Simulation summary

According to r²SCAN, a (001) slab of Mn2CrGeC in I4/mcm (terminated by C over 2 Mn and, on the other side, terminated by CrGe over 2 Mn) has a mean surface energy of 1.61 J/m² and a mean tensile surface stress averaged over directions of -0.1 N/m. At the r²SCAN level, the (10-12) surface of LaAuGe in P63mc (ending in half a plane of Au over Ge and 2 La and, on the other side, ending in half a plane of Au over Ge) shows a mean surface energy of 1.06 J/m² and a mean tensile surface stress averaged over directions of 0.6 N/m. At the r²SCAN level, a (001) slab of Mn4As3 in C2/m (terminated by half a layer of Mn over Mn and As and, on the other side, terminated by half a layer of Mn over As, Mn, As, Mn and MnAs) shows a mean surface energy of 0.84 J/m² and a mean tensile surface stress averaged over directions of 0.3 N/m. According to r²SCAN, a (102) slab of OsMg2BaH8 in P42/mmc (terminated by half a layer of H over Ba and, on the other side, terminated by half a layer of H over Mg) has a mean surface energy of 0.74 J/m², a filled surface states above valence top of 0.42 eV and a mean tensile surface stress averaged over directions of 0.5 N/m. According to r²SCAN, the (001) surface of GdNiGe3 in Cmmm (ending in GdGe over NiGe2 and, on the other side, ending in NiGe2 over GdGe) has a mean surface energy of 1.41 J/m² and a mean tensile surface stress averaged over directions of 1.5 N/m. According to r²SCAN, a (101) slab of tetragonal Fe3B in I-4 (terminated by 2 Fe over FeB and, on the other side, terminated by B over Fe) has a mean surface energy of 2.61 J/m² and a mean tensile surface stress averaged over directions of 2.6 N/m. According to r²SCAN, a (100) slab of InIr4Sr2Sb3 in P-4m2 (terminated by SrIr2Sb2 over SrIr2InSb and, on the other side, terminated by SrIr2InSb over SrIr2Sb2) has a mean surface energy of 0.89 J/m² and a mean tensile surface stress averaged over directions of 1.9 N/m. According to r²SCAN, a (100) slab of ordered Mg1.5Zn0.5In in P4/mmm (terminated by Mg (out of 3 Mg) over 2 In (out of ZnIn2) and 3 Mg and, on the other side, terminated by Zn (out of ZnIn2) over 2 Mg (out of 3 Mg) and ZnIn2) has a mean surface energy of 0.71 J/m² and a mean tensile surface stress averaged over directions of 0.9 N/m. According to r²SCAN, a (111) slab of cubic Laves phase Cr2Hf (terminated by Hf over Cr and, on the other side, terminated by 3 Cr over Hf) has a mean surface energy of 2.27 J/m² and a mean tensile surface stress averaged over directions of 0.1 N/m. According to r2SCAN+rVV10, a (102) slab of In3Hg2Ag3Te8 in P-4 (terminated by AgHgIn2Te4 over Ag2HgInTe4 and, on the other side, terminated by Ag2HgInTe4 over AgHgIn2Te4) has a mean surface energy of 0.40 J/m² and a mean tensile surface stress averaged over directions of 0.4 N/m. According to r²SCAN, a (101) slab of Rh6CrMg5 in Immm (terminated by 2 Rh over 2 Mg, 2 Rh and MgCr and, on the other side, terminated by 2 Mg over 2 Rh and MgCr) has a mean surface energy of 1.88 J/m² and a mean tensile surface stress averaged over directions of 1.3 N/m. According to r²SCAN, the (11-21) surface of GdNiZn in P-62m (ending in NiZn over Gd and, on the other side, ending in 2 Ni over 2 Gd) has a mean surface energy of 1.21 J/m² and a mean tensile surface stress averaged over directions of 0.9 N/m. At the r²SCAN level, a (11-21) slab of PbAgLu in P-62m (terminated by AgPb over Lu and, on the other side, terminated by 2 Pb over 2 Lu) shows a mean surface energy of 0.95 J/m² and a mean tensile surface stress averaged over directions of 0.9 N/m. According to r²SCAN, a (0001) slab of GaPtTi in P63/mmc (terminated by half a layer of Ti over PtGa) has a mean surface energy of 1.40 J/m² and a mean tensile surface stress averaged over directions of 0.7 N/m. According to r²SCAN, a (213) slab of Au3Nd10As8O10 in I4/m (terminated by Au over As and, on the other side, terminated by As over As and 5 O) has a mean surface energy of 0.84 J/m² and a mean tensile surface stress averaged over directions of 1.5 N/m. At the r2SCAN+rVV10 level, a (110) slab of ZnHg2Se3 in Cc (terminated by Se over Hg and, on the other side, terminated by Hg over Se and Hg) shows a mean surface energy of 0.47 J/m² and a mean tensile surface stress averaged over directions of 0.0 N/m.